| Compound | Case | Functional | Remark | Result |
|---|---|---|---|---|
| dried amorphous SiO2, with strained, exposed Si and 1.4 free OH per nm² | surface O atom (bonded to H and Si; donating an H bond to O; 2.5 Å below the adsorbate-free surface's top heavy atom) beside reacted acetic acid (split into C2H3O2 (on Si) and H (on O)), coverage 0.69 per nm² | r2SCAN+rVV10 | one small patch, and a learned potential made the glass; the surface is metastable, as it has a lower form; other products may be lower | O–H bond length 0.97 angstrom; O–Si bond length 1.61 angstrom; r(H···O) as hydrogen-bond donor 1.73 angstrom |
| interface between SiO<sub>2</sub> and Si(001) in model 2 | Si dangling bond (backed by three Si, a model of the Pb1 centre) near the interface, 1.1 Å into the Si from interface 2, total charge +1, reaction: Si-H + H on an anion → bare Si + H2 | HISS | one path at one site in one model; the H2 is bound to the site; the same calculation in HSE06 missed its lab check | E<sub>TS</sub> − E<sub>IS</sub> 0.72 eV; reverse barrier 0.42 eV; E<sub>FS</sub> − E<sub>IS</sub> 0.30 eV |